With r²SCAN, we obtain for the La₄TeS₃(011̄5) surface (R3̄m, #166) a surface energy per unit area of 0.8 J/m². With r2SCAN+U, we obtain for Y₃CoO₆ (Cmc2₁, #36) a mean atomic volume of 13 Å³/atom.